barium iron lead sulfide (Ba2FePbS6) [No. 123] / SCAN / DOS within ~0.2 eV of EF: 0.512 states/eV per atom / spin polarisation near the Fermi level: -23.73 % / maximum local spin moment: 3.159 μ_B
TiCoPtAl intermetallic [No. 216], +2.4% uniaxial strain along [001] / OFR2 / DOS within ~0.2 eV of EF: 0.338 states/eV per atom / mean magnitude of the group velocity on the Fermi surface: 2.543 10⁵ m/s / spin polarisation near the Fermi level: 36.61 % / maximum local spin moment: 1.517 μ_B / strain energy per atom: 2.953 meV/atom / uniaxial stress (+ tensile, − compressive): 2.803 GPa
Ba2Zn7Cd intermetallic [No. 115], +2% uniaxial strain along [110] / r2SCAN-L / DOS within ~0.2 eV of EF: 0.688 states/eV per atom
AlSe2 [P63/mmc] / OFR2 (remark: doubtful) / DOS within ~0.2 eV of EF: 0.359 states/eV per atom
Mn2Co3NiAu2N [Fmm2], -2.25% biaxial strain in the (001) plane / hybrid DFT (HSE06) / DOS within ~0.2 eV of EF: 0.325 states/eV per atom / spin polarisation near the Fermi level: -45.64 % / maximum local spin moment: 3.606 μ_B
SnMo2S2Se4 [No. 156] / hybrid DFT (HSE06) / DOS within ~0.2 eV of EF: 0.155 states/eV per atom
Ba2IrCoCd4 intermetallic [No. 38] / DFT (r2SCAN) / DOS within ~0.2 eV of EF: 0.471 states/eV per atom / spin polarisation near the Fermi level: -1.23 % / maximum local spin moment: 1.704 μ_B
Nb6W [R-3] / vdW-DF-cx / DOS within ~0.2 eV of EF: 1.213 states/eV per atom
Ta3Cu5 [P4/mmm] / DFT-PBEsol / DOS within ~0.2 eV of EF: 0.777 states/eV per atom
Ba2AuCuP2 [P-6m2], at 6 GPa / DFT (LDA) / DOS within ~0.2 eV of EF: 0.164 states/eV per atom
TaCoAg intermetallic [No. 63], +0.8% uniaxial strain along [010] / DFT-PBEsol / DOS within ~0.2 eV of EF: 0.637 states/eV per atom / strain energy per atom: 0.424 meV/atom / uniaxial stress (+ tensile, − compressive): 1.310 GPa
lead zinc mercury telluride (Pb2ZnHgTe4) [No. 10], at 3 GPa / DFT (r2SCAN) / DOS within ~0.2 eV of EF: 0.235 states/eV per atom
La4Co4AlGa [C2], on the lattice of La4Ru4AlGa / hybrid DFT (HSE06) / DOS within ~0.2 eV of EF: 0.577 states/eV per atom
scandium carbide (Sc3C2) [No. 166], at 5 GPa / DFT (r2SCAN) / DOS within ~0.2 eV of EF: 0.311 states/eV per atom
niggliite (PtSn), +2.25% biaxial strain in the (11-20) plane, other dimensions held / DFT-PBEsol / DOS within ~0.2 eV of EF: 0.403 states/eV per atom / mean magnitude of the group velocity on the Fermi surface: 8.972 10⁵ m/s / strain energy per atom: 19.37 meV/atom / mean in-plane stress (negative in compression): 6.814 GPa
TaMoIr2Co4 intermetallic [No. 65], -1.5% uniaxial strain along [001] / DFT (r2SCAN) / DOS within ~0.2 eV of EF: 0.447 states/eV per atom / spin polarisation near the Fermi level: -35.79 % / maximum local spin moment: 0.870 μ_B
zirconium telluride (Zr5Te4) [No. 87], +1.6% biaxial strain in the (001) plane / rSCAN / DOS within ~0.2 eV of EF: 0.630 states/eV per atom
Zn2InBi2 [I4/mmm] / DFT (r2SCAN) / DOS within ~0.2 eV of EF: 0.318 states/eV per atom
scandium platinum antimonide (ScPt5Sb) [No. 123], at 3 GPa / r2SCAN+D3(BJ) / DOS within ~0.2 eV of EF: 0.142 states/eV per atom
cobalt gallium selenide (Co2Ga2Se5) [No. 164] / DFT (LDA) / DOS within ~0.2 eV of EF: 0.460 states/eV per atom / spin polarisation near the Fermi level: -16.88 % / maximum local spin moment: 0.236 μ_B
Ta7Fe [Im-3m] / DFT (r2SCAN) / DOS within ~0.2 eV of EF: 1.118 states/eV per atom
Ni3Co4Pt3 intermetallic [No. 156] / hybrid DFT (HSE06) / DOS within ~0.2 eV of EF: 0.361 states/eV per atom / spin polarisation near the Fermi level: -31.57 % / maximum local spin moment: 2.244 μ_B
magnesium platinum gallium germanide (Mg4Pt2GaGe) [No. 187] / hybrid DFT (HSE06) / DOS within ~0.2 eV of EF: 0.129 states/eV per atom
titanium gallium carbide (Ti3GaC) [No. 221], -3% biaxial strain in the (001) plane / DFT-PBEsol / DOS within ~0.2 eV of EF: 0.630 states/eV per atom / strain energy per atom: 34.09 meV/atom / mean in-plane stress (negative in compression): -13.86 GPa
Ce4Pt3Au intermetallic [No. 25], on the lattice of La4Pt3Au / DFT-PBEsol / DOS within ~0.2 eV of EF: 4.065 states/eV per atom / spin polarisation near the Fermi level: 69.30 % / maximum local spin moment: 0.677 μ_B
PdAu2Zn2 intermetallic [No. 166] / MVS / DOS within ~0.2 eV of EF: 0.222 states/eV per atom
Nb2CSe2 [No. 166], on the lattice of Nb2CS2 / rev-vdW-DF2 / DOS within ~0.2 eV of EF: 0.241 states/eV per atom
SrPd2GeP [I4mm] / DFT-PBEsol / DOS within ~0.2 eV of EF: 0.454 states/eV per atom
V2NbCo3 intermetallic [No. 123] / DFT (r2SCAN) (remark: doubtful: it relaxed to a cell whose proportions differ from the given one's by over 8%) / DOS within ~0.2 eV of EF: 0.531 states/eV per atom / spin polarisation near the Fermi level: 54.00 % / modulus of rigidity (Hill average): 90.75 GPa / E_Hill: 236.7 GPa / C11: 294.0 GPa / C12: 139.6 GPa
thulium nickel germanide (TmNiGe) [No. 194], on the lattice of TmAuGe / SCAN+rVV10 / DOS within ~0.2 eV of EF: 1.759 states/eV per atom / spin polarisation near the Fermi level: -64.77 % / maximum local spin moment: 1.715 μ_B
Pd3Ag2 intermetallic [No. 123], -1% biaxial strain in the (001) plane / AM05 / DOS within ~0.2 eV of EF: 0.838 states/eV per atom
zirconium ruthenium silicide (ZrRu5Si4) [No. 123] / HISS / DOS within ~0.2 eV of EF: 0.249 states/eV per atom